Relaxed structures from a DFT study of Ga on Si's site next to Se on Si's site in Si (Fd-3m)

They can include metastable forms and reference structures, such as a clean host or a free molecule. Learned potentials proposed many of the starting structures, and made any amorphous part.

A periodic cell (GaSeSi254, net moment 1 μB), relaxed in DD-r2SCAN (8.5% exact exchange):
256
Lattice="-10.8755 10.8755 10.8755 10.8755 -10.8755 10.8755 10.8755 10.8755 -10.8755" pbc="T T T"
Si 10.874 10.875 -10.874
Si 9.516 9.515 -9.515
Si 10.886 8.162 -8.162
Si 8.157 10.876 -8.156
Si 9.523 6.802 -6.802
Si 6.798 9.516 -6.797
Si 10.878 5.441 -5.441
Si 16.313 5.431 -5.43
Si 8.16 8.157 -5.439
Si 5.438 10.875 -5.438
Si 10.868 10.876 -5.43
Si 8.153 13.596 -5.436
Si 9.518 4.081 -4.08
Si 14.955 4.074 -4.073
Si 6.798 6.8 -4.08
Si 12.24 6.802 -4.085
Si 4.078 9.516 -4.078
Si 9.511 9.518 -4.073
Si 6.795 12.235 -4.077
Si 5.448 2.739 -2.739
Si 10.878 2.722 -2.722
Si 16.313 2.716 -2.716
Si 2.719 5.44 -2.716
Si 8.159 5.441 -2.722
Si 13.594 5.44 -2.723
Si 5.439 8.158 -2.719
Si 10.877 8.157 -2.723
Si 2.72 10.875 -2.717
Si 8.153 10.876 -2.716
Si 5.436 13.593 -2.719
Si 3.978 1.454 -1.453
Si 9.522 1.359 -1.359
Si 14.955 1.358 -1.357
Si 20.39 1.358 -1.357
Si 6.796 4.085 -1.359
Si 12.237 4.08 -1.361
Si 4.078 6.801 -1.359
Si 9.518 6.8 -1.361
Si 1.363 9.517 -1.355
Si 6.795 9.518 -1.357
Si 4.078 12.235 -1.358
Si 6.795 14.953 -1.357
Si 4.061 17.646 -1.372
Se 5.492 0.055 -0.055
Si 2.694 19.008 -0.055
Si 10.88 -0.002 0.002
Si 16.314 -0.001 0.001
Si 2.695 2.732 0.025
Si 8.176 2.739 -0.011
Si 13.595 2.719 -0.001
Si 5.435 5.442 0.002
Si 10.88 5.443 -0.003
Si 2.72 8.158 0.003
Si 8.156 8.158 -0.001
Si 0 10.876 0.001
Si 5.436 10.877 0.001
Si 2.718 13.595 0
Si 5.436 16.312 0.001
Si 1.357 17.67 1.343
Si 9.525 -1.363 1.364
Si 14.955 -1.36 1.36
Si 1.332 1.372 1.376
Si 12.238 1.359 1.36
Si 17.673 1.358 1.36
Si 4.074 4.088 1.364
Si 9.525 4.087 1.365
Si 14.954 4.078 1.359
Si 1.357 6.8 1.361
Si 6.797 6.801 1.36
Si 12.237 6.8 1.359
Si -1.361 9.517 1.359
Si 4.077 9.518 1.36
Si 9.515 9.516 1.359
Si 1.359 12.236 1.36
Si 6.796 12.235 1.36
Si 4.077 14.954 1.361
Ga 3.98 -1.458 1.458
Si 6.891 1.454 1.46
Si 5.492 -2.744 2.744
Si 10.88 -2.725 2.725
Si 16.315 -2.718 2.718
Si 8.169 -0.025 2.742
Si 13.595 -0.003 2.718
Si 2.694 0.055 2.744
Si -0.019 2.737 2.721
Si 5.412 2.732 2.742
Si 10.877 2.717 2.718
Si 16.313 2.717 2.717
Si 2.713 5.443 2.725
Si 8.154 5.44 2.718
Si 13.593 5.436 2.718
Si -0.002 8.158 2.72
Si 5.434 8.158 2.718
Si 10.873 8.156 2.718
Si -2.719 10.877 2.718
Si 2.719 10.878 2.718
Si 8.154 10.875 2.717
Si 0.001 13.598 2.719
Si 5.438 13.595 2.72
Si -2.716 16.315 2.719
Si 2.724 16.325 2.714
Si 4.095 -4.081 4.081
Si 9.518 -4.082 4.083
Si 14.954 -4.076 4.076
Si 6.809 -1.376 4.105
Si 12.237 -1.36 4.08
Si 1.357 -1.342 4.081
Si -1.363 1.362 4.082
Si 4.061 1.372 4.105
Si 9.521 1.361 4.082
Si 14.954 1.355 4.074
Si 1.355 4.081 4.083
Si 6.798 4.083 4.082
Si 12.234 4.076 4.077
Si 17.671 4.077 4.076
Si -1.362 6.799 4.078
Si 4.077 6.8 4.08
Si 9.513 6.797 4.077
Si 14.952 6.796 4.076
Si 1.361 9.516 4.076
Si 6.792 9.517 4.075
Si 12.233 9.515 4.076
Si -1.358 12.237 4.076
Si 4.078 12.236 4.079
Si 9.514 12.234 4.076
Si -4.077 14.956 4.076
Si 1.364 14.961 4.073
Si 10.879 -5.441 5.441
Si 16.316 -5.432 5.433
Si 2.724 -2.714 5.427
Si 13.595 -2.719 5.44
Si 5.436 -0.001 5.439
Si 10.88 -0.003 5.443
Si 8.153 2.716 5.438
Si 13.594 2.711 5.431
Si -0.004 5.441 5.441
Si 5.434 5.443 5.443
Si 10.872 5.435 5.434
Si 16.31 5.433 5.433
Si -2.722 8.158 5.436
Si 2.718 8.158 5.44
Si 8.148 8.157 5.431
Si 13.588 8.151 5.433
Si 0.005 10.878 5.433
Si 5.436 10.876 5.438
Si 10.87 10.873 5.433
Si -2.717 13.597 5.435
Si 2.719 13.598 5.436
Si 8.157 13.592 5.44
Si 8.174 -2.721 5.457
Si 2.716 2.737 5.457
Si 9.517 -6.799 6.8
Si 14.948 -6.788 6.788
Si 6.799 -4.081 6.8
Si 12.236 -4.078 6.799
Si 4.077 -1.36 6.797
Si 9.527 -1.36 6.81
Si 1.356 1.362 6.8
Si 6.795 1.358 6.798
Si 12.237 1.358 6.799
Si -1.362 4.08 6.8
Si 4.077 4.09 6.81
Si 9.513 4.076 6.796
Si 14.952 4.066 6.786
Si -4.078 6.794 6.792
Si 1.359 6.799 6.799
Si 6.795 6.8 6.799
Si 12.23 6.793 6.795
Si -1.351 9.511 6.788
Si 4.078 9.517 6.798
Si 9.503 9.515 6.786
Si -4.079 12.235 6.791
Si 1.361 12.237 6.795
Si 6.796 12.234 6.799
Si 13.591 5.419 8.139
Si -5.463 8.133 8.144
Si 10.856 8.154 8.139
Si -2.699 10.886 8.137
Si 10.875 -8.159 8.16
Si 8.157 -5.44 8.16
Si 5.438 -2.719 8.156
Si 10.882 -2.719 8.165
Si 2.718 0.001 8.156
Si 8.156 -0.001 8.158
Si -0.002 2.72 8.16
Si 5.436 2.719 8.158
Si 10.873 2.716 8.156
Si -2.722 5.438 8.16
Si 2.718 5.445 8.165
Si 8.153 5.436 8.156
Si 0.001 8.158 8.159
Si 5.437 8.159 8.159
Si 2.72 10.877 8.157
Si 8.155 10.875 8.157
Si -3.985 9.416 9.422
Si 6.796 -6.798 9.518
Si 12.231 -6.792 9.515
Si 4.078 -4.079 9.515
Si 9.514 -4.076 9.518
Si 1.359 -1.36 9.515
Si 6.796 -1.359 9.516
Si -1.361 1.359 9.518
Si 4.078 1.358 9.516
Si 9.514 1.358 9.517
Si 1.361 4.077 9.518
Si 6.795 4.077 9.517
Si 12.231 4.075 9.514
Si -1.355 6.794 9.515
Si 4.079 6.801 9.521
Si 9.513 6.794 9.514
Si 1.362 9.516 9.516
Si 6.797 9.516 9.517
Si 12.208 9.5 9.504
Si 8.155 -8.156 10.877
Si 5.436 -5.438 10.875
Si 10.87 -5.433 10.879
Si 2.719 -2.718 10.874
Si 8.154 -2.717 10.876
Si 0 -0.001 10.875
Si 5.436 -0.001 10.875
Si -2.719 2.718 10.877
Si 2.72 2.717 10.876
Si 8.153 2.716 10.876
Si 0.005 5.433 10.879
Si 5.438 5.438 10.877
Si 10.868 5.431 10.875
Si -2.707 8.133 10.901
Si 2.72 8.158 10.879
Si 8.157 8.156 10.875
Si 9.503 -6.786 12.236
Si 6.792 -4.074 12.234
Si 4.077 -1.36 12.233
Si 1.363 1.355 12.234
Si 6.795 1.358 12.234
Si -1.349 4.066 12.236
Si 4.078 4.078 12.235
Si 9.511 4.074 12.233
Si 1.361 6.796 12.236
Si 6.798 6.797 12.235
Si -4.066 6.771 12.252
Si 8.148 -5.431 13.595
Si 5.434 -2.718 13.593
Si 2.72 -0.003 13.593
Si 0.007 2.711 13.595
Si 5.439 2.719 13.593
Si -2.702 5.419 13.597
Si 2.72 5.436 13.595
Si 6.797 -1.359 14.951
Si 4.078 1.359 14.951
Si -4.077 4.075 14.957
Si 1.36 4.076 14.954
Si 5.435 -0.002 16.309
Si 2.719 2.717 16.312
Si 4.074 -1.363 17.664
Si 1.355 1.361 17.668
Si 2.695 -0.025 19.02

A periodic cell (GaSeSi254, charge +1), relaxed in r2SCAN:
256
Lattice="-10.8885 10.8885 10.8885 10.8885 -10.8885 10.8885 10.8885 10.8885 -10.8885" pbc="T T T"
Si 9.526 9.528 -9.528
Si 10.89 8.17 -8.168
Si 8.166 10.886 -8.165
Si 9.534 6.814 -6.804
Si 6.806 9.527 -6.803
Si 9.525 12.25 -6.806
Si 13.608 8.165 -5.451
Si 5.444 5.448 -5.44
Si 10.887 5.444 -5.445
Si 8.169 8.166 -5.441
Si 8.165 13.609 -5.443
Si 4.083 4.095 -4.071
Si 9.529 4.086 -4.08
Si 6.805 6.809 -4.08
Si 12.249 6.807 -4.088
Si 4.082 9.527 -4.083
Si 9.527 9.533 -4.08
Si 6.796 12.25 -4.09
Si 5.444 2.726 -2.718
Si 10.887 2.72 -2.721
Si 8.164 5.445 -2.721
Si 13.6 5.433 -2.733
Si 2.722 5.452 -2.714
Si 5.442 8.167 -2.72
Si 10.888 8.158 -2.72
Si 2.723 10.889 -2.722
Si 8.152 10.89 -2.731
Si 5.443 13.614 -2.725
Si 2.719 16.324 -2.709
Si 4.083 1.362 -1.36
Si 9.534 1.362 -1.352
Si 1.362 4.081 -1.363
Si 6.805 4.085 -1.357
Si 12.249 4.078 -1.359
Si 17.701 4.073 -1.369
Si 4.082 6.81 -1.356
Si 9.522 6.808 -1.358
Si 1.364 9.526 -1.362
Si 6.801 9.529 -1.361
Si 4.082 12.251 -1.362
Si 9.506 12.253 -1.378
Si 1.359 14.964 -1.352
Si 6.801 14.974 -1.362
Si 4.081 17.693 -1.358
Si 1.359 20.415 -1.36
Si 13.551 8.086 -0.08
Si -0.002 0 0
Si 5.443 0.002 0.001
Si 10.89 -0.002 0.004
Si 16.328 -0.003 0.004
Si 2.721 2.723 0
Si 8.169 2.725 0.001
Si 13.608 2.714 -0.001
Si 19.057 2.717 0.001
Si 0.004 5.441 0
Si 5.442 5.445 0.002
Si 10.888 5.445 -0.007
Si 16.333 5.422 -0.001
Si 2.723 8.17 0.004
Si 8.161 8.169 0.003
Si 0.006 10.89 -0.001
Si 5.443 10.891 0
Si 10.856 10.905 -0.008
Si 2.723 13.607 0.004
Si 2.719 19.055 0.001
Si 4.08 -1.359 1.36
Si 9.526 -1.362 1.362
Si 14.968 -1.363 1.364
Si 1.359 1.362 1.359
Si 6.806 1.363 1.361
Si 12.249 1.358 1.365
Si 17.694 1.357 1.361
Si -1.358 4.079 1.357
Si 4.082 4.083 1.361
Si 9.527 4.086 1.367
Si 14.97 4.069 1.362
Si 1.364 6.804 1.36
Si 6.801 6.805 1.363
Si 12.234 6.799 1.395
Si -1.348 9.528 1.362
Si 4.083 9.53 1.364
Si 9.52 9.529 1.363
Si 1.363 12.249 1.365
Si 6.803 12.251 1.361
Si -1.365 14.97 1.367
Si 4.083 14.971 1.362
Si 1.358 17.692 1.362
Si 5.44 -2.719 2.72
Si 10.887 -2.722 2.722
Si 16.332 -2.722 2.725
Si 2.719 0.002 2.72
Si 8.166 0 2.721
Si 13.608 -0.002 2.724
Si 0 2.721 2.724
Si 5.439 2.719 2.721
Si 10.887 2.72 2.722
Si 16.333 2.714 2.724
Si -2.712 5.433 2.732
Si 2.723 5.444 2.723
Si 8.152 5.435 2.724
Si 13.609 5.426 2.723
Si 0.007 8.165 2.724
Si 5.443 8.166 2.725
Si 10.856 8.158 2.739
Si -2.705 10.889 2.723
Si 2.723 10.89 2.724
Si 8.162 10.891 2.725
Si 0.001 13.611 2.722
Si 5.443 13.611 2.722
Si -2.714 16.345 2.724
Si 2.72 16.332 2.721
Si 14.971 -4.082 4.085
Si 1.36 -1.358 4.08
Si 6.805 -1.362 4.08
Si 12.248 -1.363 4.084
Si 4.079 1.361 4.08
Si 9.525 1.359 4.084
Si 14.967 1.358 4.083
Si 1.36 4.085 4.082
Si 6.796 4.076 4.084
Si 12.241 4.077 4.091
Si 17.691 4.078 4.083
Si -1.357 6.807 4.083
Si 4.082 6.804 4.085
Si 9.506 6.787 4.087
Si 14.937 6.799 4.098
Si 1.363 9.53 4.083
Si 6.803 9.527 4.085
Si 12.21 9.471 4.122
Si -4.078 9.561 4.098
Si -1.356 12.257 4.091
Si 4.084 12.25 4.084
Si -4.066 14.992 4.088
Si 1.361 14.973 4.084
Si 8.168 -2.722 5.439
Si 13.61 -2.722 5.445
Si -0.002 0 5.442
Si 5.445 0.001 5.437
Si 10.889 0.001 5.443
Si 16.328 -0.002 5.442
Si 2.721 2.723 5.442
Si 8.165 2.722 5.443
Si 13.61 2.72 5.445
Si -5.438 5.445 5.444
Si 0 5.444 5.445
Si 5.443 5.441 5.448
Si 10.883 5.442 5.449
Si -2.725 8.158 5.444
Si 2.723 8.17 5.442
Si 8.161 8.166 5.448
Si 0.001 10.888 5.445
Si 5.443 10.888 5.445
Si -2.722 13.615 5.449
Si 2.72 13.609 5.443
Si 5.443 16.33 5.439
Si 13.593 8.158 5.476
Si -5.437 10.905 5.476
Si 10.876 10.878 5.456
Si 6.812 -4.091 6.796
Si 12.25 -4.086 6.804
Si 4.082 -1.361 6.792
Si 9.531 -1.366 6.801
Si 1.352 1.368 6.8
Si 6.803 1.36 6.801
Si 12.248 1.359 6.807
Si -1.365 4.086 6.803
Si 4.077 4.082 6.809
Si 9.523 4.08 6.809
Si 14.965 4.086 6.805
Si -4.087 6.808 6.81
Si 1.359 6.814 6.798
Si 6.801 6.804 6.808
Si 12.245 6.787 6.826
Si -6.808 9.529 6.813
Si -1.365 9.533 6.805
Si 4.083 9.528 6.806
Si 9.514 9.527 6.818
Si 1.361 12.25 6.807
Si 6.807 12.248 6.803
Si -4.066 12.253 6.826
Si 4.086 14.967 6.801
Si 5.445 -2.724 8.144
Si 2.721 0 8.148
Si 8.17 -5.449 8.162
Si 10.893 -2.722 8.164
Si 8.176 0.009 8.156
Si -0.006 2.727 8.165
Si 5.451 2.721 8.168
Si 10.889 2.722 8.167
Si -2.724 5.445 8.168
Si 8.165 5.445 8.167
Si 2.719 5.457 8.158
Si -5.448 8.169 8.171
Si -0.004 8.166 8.163
Si 5.442 8.167 8.168
Si 10.884 8.166 8.171
Si -8.17 10.891 8.17
Si -2.714 10.89 8.18
Si 2.721 10.886 8.166
Si 8.157 10.888 8.175
Si 5.443 13.605 8.164
Si 4.109 -4.11 9.501
Si 9.536 -4.091 9.52
Si 6.831 -1.389 9.501
Si 1.345 -1.327 9.521
Si 4.048 1.376 9.521
Si 9.531 1.36 9.529
Si 1.356 4.103 9.51
Si 6.801 4.088 9.531
Si -1.364 6.809 9.527
Si 4.081 6.808 9.527
Si 9.524 6.804 9.531
Si -4.084 9.529 9.531
Si 1.358 9.527 9.526
Si 6.8 9.527 9.532
Si 4.083 12.245 9.527
Si 5.524 0.058 10.808
Si 8.188 -2.724 10.887
Si -2.727 2.726 10.888
Si 8.164 2.721 10.881
Si 2.704 2.753 10.881
Si -5.447 5.446 10.89
Si -0.005 5.448 10.888
Si 5.441 5.449 10.891
Si 10.884 5.441 10.889
Si -2.725 8.167 10.89
Si 2.719 8.167 10.889
Si 8.164 8.167 10.89
Si 6.831 -4.11 12.223
Se 4.115 -1.394 12.217
Si 1.322 1.399 12.194
Si -1.374 4.095 12.25
Si -4.089 6.81 12.25
Si 1.359 6.806 12.249
Si 6.811 1.376 12.284
Si 4.08 4.09 12.252
Si 6.805 6.808 12.251
Si -0.013 2.734 13.601
Si 5.451 2.753 13.628
Si 2.718 5.448 13.614
Si -2.731 5.452 13.61
Si 5.524 -2.803 13.669
Ga 2.583 0.138 13.749
Si -1.356 1.358 14.969
Si 4.138 1.399 15.01
Si -4.082 4.081 14.97
Si 1.363 4.077 14.969
Si -6.806 6.804 14.968
Si -1.36 6.803 14.97
Si -2.72 2.719 16.33
Si 2.731 2.734 16.345
Si 0.002 5.441 16.33
Si 1.363 1.358 17.688
Si -1.358 4.079 17.69
Si 0.002 2.719 19.052
Si -1.36 1.359 20.414

A periodic cell (GaSeSi254, net moment 1 μB), relaxed in r2SCAN:
256
Lattice="-10.8885 10.8885 10.8885 10.8885 -10.8885 10.8885 10.8885 10.8885 -10.8885" pbc="T T T"
Si 10.887 10.888 -10.887
Si 9.527 9.527 -9.526
Si 10.899 8.171 -8.171
Si 8.167 10.889 -8.166
Si 9.534 6.81 -6.81
Si 6.806 9.527 -6.805
Si 10.891 5.448 -5.447
Si 16.333 5.437 -5.437
Si 8.17 8.167 -5.446
Si 5.445 10.888 -5.444
Si 10.88 10.889 -5.437
Si 8.163 13.612 -5.442
Si 9.529 4.085 -4.085
Si 14.973 4.078 -4.078
Si 6.806 6.808 -4.085
Si 12.254 6.81 -4.09
Si 4.083 9.528 -4.082
Si 9.522 9.53 -4.078
Si 6.804 12.249 -4.082
Si 5.455 2.743 -2.742
Si 10.891 2.725 -2.725
Si 16.332 2.719 -2.719
Si 2.723 5.446 -2.72
Si 8.169 5.447 -2.725
Si 13.611 5.446 -2.726
Si 5.445 8.168 -2.722
Si 10.89 8.167 -2.726
Si 2.723 10.888 -2.72
Si 8.163 10.889 -2.719
Si 5.443 13.61 -2.722
Si 3.983 1.456 -1.456
Si 9.534 1.361 -1.361
Si 14.973 1.359 -1.359
Si 20.414 1.359 -1.359
Si 6.805 4.091 -1.361
Si 12.252 4.085 -1.362
Si 4.083 6.809 -1.361
Si 9.529 6.808 -1.362
Si 1.365 9.528 -1.356
Si 6.803 9.529 -1.359
Si 4.083 12.25 -1.36
Si 6.803 14.971 -1.359
Si 4.066 17.668 -1.373
Se 5.495 0.051 -0.051
Si 2.696 19.029 -0.055
Si 10.893 -0.002 0.002
Si 16.333 -0.001 0.001
Si 2.699 2.735 0.025
Si 8.186 2.743 -0.011
Si 13.611 2.722 -0.001
Si -0.005 5.449 0.003
Si 5.442 5.449 0.002
Si 10.893 5.45 -0.003
Si 2.723 8.168 0.004
Si 8.166 8.168 -0.001
Si 0 10.889 0.001
Si 5.443 10.89 0.001
Si 2.721 13.611 0
Si 5.443 16.332 0.001
Si 1.358 17.691 1.345
Si 9.537 -1.365 1.365
Si 14.973 -1.361 1.362
Si 1.334 1.374 1.378
Si 12.252 1.361 1.361
Si 17.694 1.36 1.361
Si 4.079 4.093 1.365
Si 9.536 4.092 1.367
Si 14.971 4.083 1.361
Si 1.359 6.808 1.362
Si 6.805 6.809 1.361
Si 12.251 6.808 1.361
Si -1.362 9.528 1.361
Si 4.082 9.529 1.362
Si 9.526 9.528 1.361
Si 6.804 12.25 1.361
Si 1.36 12.251 1.361
Si 4.082 14.972 1.362
Ga 3.98 -1.464 1.464
Si 6.899 1.456 1.46
Si 5.498 -2.748 2.748
Si 10.893 -2.728 2.728
Si 16.334 -2.721 2.722
Si 8.178 -0.025 2.745
Si 13.611 -0.003 2.721
Si 2.696 0.055 2.748
Si -0.019 2.74 2.725
Si 5.418 2.735 2.745
Si 10.89 2.72 2.721
Si 16.332 2.721 2.721
Si 2.716 5.45 2.728
Si 8.164 5.446 2.721
Si 13.609 5.443 2.721
Si -0.002 8.168 2.723
Si 5.44 8.168 2.721
Si 10.886 8.166 2.721
Si -2.723 10.89 2.721
Si 2.722 10.891 2.722
Si 8.164 10.888 2.721
Si 0.001 13.614 2.722
Si 5.444 13.611 2.723
Si -2.719 16.335 2.722
Si 2.727 16.344 2.717
Si 4.099 -4.086 4.086
Si 9.53 -4.087 4.088
Si 14.971 -4.081 4.081
Si 6.817 -1.378 4.11
Si 12.252 -1.362 4.085
Si 1.358 -1.344 4.086
Si -1.365 1.363 4.086
Si 4.066 1.374 4.11
Si 9.531 1.363 4.087
Si 14.972 1.356 4.079
Si 1.356 4.086 4.087
Si 6.806 4.088 4.087
Si 12.249 4.081 4.082
Si 17.692 4.082 4.081
Si -1.364 6.807 4.083
Si 4.082 6.808 4.085
Si 9.525 6.806 4.082
Si 14.97 6.804 4.081
Si 1.363 9.528 4.081
Si 6.8 9.528 4.079
Si 12.247 9.526 4.081
Si 9.526 12.248 4.081
Si -1.36 12.251 4.081
Si 4.083 12.251 4.084
Si -4.082 14.974 4.081
Si 1.366 14.979 4.078
Si 10.892 -5.447 5.448
Si 16.335 -5.439 5.439
Si 2.727 -2.717 5.433
Si 13.612 -2.723 5.446
Si 5.443 -0.001 5.446
Si 10.893 -0.003 5.449
Si 8.163 2.719 5.444
Si 13.61 2.714 5.437
Si -0.004 5.448 5.448
Si 5.441 5.449 5.449
Si 10.885 5.441 5.441
Si 16.329 5.44 5.44
Si -2.725 8.168 5.442
Si 2.721 8.168 5.446
Si 8.158 8.166 5.437
Si 13.604 8.161 5.439
Si 0.005 10.892 5.439
Si 5.443 10.889 5.444
Si 10.883 10.886 5.44
Si -2.72 13.614 5.441
Si 2.722 13.614 5.443
Si 8.167 13.608 5.446
Si 8.184 -2.724 5.463
Si 2.719 2.74 5.463
Si 9.528 -6.807 6.808
Si 14.966 -6.796 6.797
Si 6.807 -4.086 6.808
Si 12.25 -4.083 6.808
Si 4.082 -1.362 6.805
Si 9.538 -1.362 6.818
Si 1.357 1.363 6.808
Si 6.803 1.359 6.807
Si 12.251 1.36 6.807
Si -1.364 4.084 6.808
Si 4.082 4.095 6.818
Si 9.525 4.081 6.805
Si 14.97 4.071 6.794
Si -4.082 6.802 6.801
Si 1.361 6.807 6.808
Si 6.803 6.808 6.807
Si 12.245 6.801 6.803
Si -1.353 9.522 6.797
Si 4.083 9.528 6.806
Si 9.515 9.526 6.794
Si -4.084 12.25 6.798
Si 6.805 12.248 6.807
Si 1.363 12.251 6.804
Si 13.608 5.426 8.149
Si 10.869 8.164 8.149
Si -2.702 10.9 8.146
Si 10.888 -8.169 8.169
Si 8.167 -5.446 8.169
Si 5.444 -2.723 8.166
Si 10.895 -2.722 8.175
Si 2.721 0.001 8.166
Si 8.166 -0.001 8.168
Si -0.002 2.723 8.169
Si 5.443 2.723 8.168
Si 10.886 2.719 8.165
Si -2.725 5.445 8.169
Si 8.163 5.443 8.165
Si 2.721 5.452 8.175
Si -5.47 8.143 8.154
Si 0.001 8.168 8.169
Si 5.444 8.168 8.168
Si 2.723 10.89 8.166
Si 8.165 10.888 8.166
Si -3.989 9.428 9.433
Si 6.805 -6.806 9.529
Si 12.246 -6.801 9.526
Si 4.083 -4.083 9.526
Si 9.526 -4.081 9.529
Si 1.36 -1.361 9.526
Si 6.804 -1.361 9.527
Si -1.363 1.361 9.529
Si 4.083 1.36 9.527
Si 9.526 1.36 9.528
Si 1.363 4.082 9.529
Si 6.804 4.082 9.528
Si 12.246 4.08 9.525
Si -1.357 6.802 9.526
Si 4.084 6.809 9.532
Si 9.524 6.802 9.525
Si 1.364 9.527 9.528
Si 6.805 9.527 9.529
Si 12.223 9.511 9.515
Si 8.165 -8.166 10.89
Si 5.443 -5.444 10.888
Si 2.722 -2.721 10.887
Si 8.164 -2.72 10.889
Si 0 -0.001 10.888
Si 5.443 -0.001 10.888
Si -2.722 2.721 10.89
Si 2.723 2.721 10.889
Si 8.163 2.719 10.888
Si 0.004 5.44 10.892
Si 5.445 5.445 10.89
Si 10.88 5.437 10.888
Si -2.71 8.143 10.914
Si 2.723 8.168 10.892
Si 8.167 8.166 10.888
Si 6.8 -4.079 12.249
Si 4.082 -1.361 12.248
Si 1.365 1.356 12.249
Si 6.803 1.359 12.248
Si 4.083 4.083 12.249
Si 9.522 4.078 12.248
Si 6.806 6.805 12.25
Si 9.515 -6.794 12.251
Si -1.35 4.071 12.251
Si -4.071 6.779 12.266
Si 1.363 6.804 12.251
Si 8.158 -5.437 13.611
Si 5.44 -2.721 13.609
Si 2.723 -0.003 13.609
Si 0.007 2.714 13.611
Si 5.445 2.722 13.61
Si -2.705 5.426 13.613
Si 2.723 5.443 13.611
Si 6.805 -1.361 14.969
Si 4.083 1.361 14.969
Si -4.081 4.08 14.975
Si 1.362 4.081 14.972
Si 5.442 -0.002 16.328
Si 2.723 2.72 16.331
Si 4.079 -1.365 17.684
Si 1.357 1.363 17.689
Si 2.699 -0.025 19.043
